Simulation summary

According to r2SCAN+rVV10, In substituting for Al in ScAlO₃ (R3c) (sublattice concentration 1/8) (remark: doubtful: it includes the strain energy of another functional's geometry) has an energy of substitution of 4.71 eV. According to r2SCAN meta-GGA, the (110) surface of ZnSnSb2 (I-42d) (6.7 Å film) has a γ_surf of 0.56 J/m^2. At the r2SCAN meta-GGA level, a neutral H interstitial in Pt (Fm-3m) (27-atom cell, μi = μi(pure element)) shows a formation energy of 0.72 eV. At the AM05 level, a (100)-oriented RhGe surface (Pnma) (8.5 Å thick film) shows an electronic DOS in a window of about ±0.2 eV centered on the Fermi energy of 0.658 states/eV per atom. At the GGA-PBEsol level, Cs₂LiVS₄ (Fddd) shows a calculated band-gap energy of 1.55 eV. According to RPBE+D3, a neutral As-on-S antisite (site 2 of 3) in a sheet of ordered As₂S₁.₅Se₁.₅ (30-atom simulation cell) (remark: doubtful) has a work function φ of 4.98 eV. At the DFT-LDA level, ordered In₀.₅Ga₀.₅S (R3m) shows an enthalpy of formation of -0.64 eV atom⁻¹. According to DFT-LDA, a neutral Si-on-C antisite (next to 1 Si and 3 W) in WSiC₂ (P3m1) (32-atom simulation cell) has an electronic DOS in a window of about ±0.4 eV centered on the Fermi energy of 0.284 states/eV per atom.